DFT results

A Ga atom (bonded to 4 O; 3.48 Å from the defect) at an O vacancy (charge +2; the missing O was bonded to 2 In and 1 Ga; nearest metals Ga at 1.7 Å, In at 2.5 Å, In at 2.7 Å, Zn at 3.1 Å and In at 3.4 Å) in a-InGaZnO4 at a low density of 4.75 g/cm³ was studied in DFT-r2SCAN (remark: such values missed their lab check; a learned potential made the glass), where its ⁷¹Ga NMR quadrupolar coupling parameter C_Q equals 19.6 MHz and its quadrupolar asymmetry equals 0.73.